| crystal | symmetry | case | method | remark | specific surface energy [J m-2] |
|---|---|---|---|---|---|
| (201) ordered HgI₁.₅Br₀.₅ surface | No. 8 | - | r2SCAN+rVV10 | - | 0.23 |
| (0001) VZn₆ surface | No. 148 | - | r2SCAN+rVV10 | - | 1.24 |
| (010) Co₂Fe₈Ga surface | No. 12 | - | r2SCAN meta-GGA | - | 2.43 |
| (111) Nb₄Si₃W surface | No. 140 | - | r2SCAN meta-GGA | - | 2.59 |
| La2BiN | P4/nmm | (001) surface | r2SCAN+rVV10 | - | 0.45 |
| Y2NbCo2 | Immm | (112) surface | r2SCAN meta-GGA | - | 1.52 |
| (213) chalcopyrite MgSb₂Sn surface | - | - | r2SCAN+rVV10 | may be polar | 0.66 |
| (112) Mo₄Nb₃Ti₂ surface | No. 139 | - | r2SCAN meta-GGA | - | 2.54 |